DFT results

Formula	Space group	Case	Method	Result
tetragonal ordered Mg0.5Cd0.5GeO2	No. 99	-	rev-vdW-DF2	hole mass (harmonic mean over directions) 1.222 m_e
rhombohedral phosphorus triiodide	No. 148	at 4 GPa	r²SCAN+D3(BJ)	hole mass (harmonic mean over directions) 0.703 m_e
monoclinic ordered Mg0.5Zn0.5O	No. 8	-	LDA	hole mass (harmonic mean over directions) 0.835 m_e
Sc3InN4	Cmmm	+1.2% biaxial strain in the (001) plane	LDA	hole mass (harmonic mean over directions) 0.348 m_e; energy relative to the unstrained cell 5.045 meV/atom; mean in-plane stress, positive in tension 5.656 GPa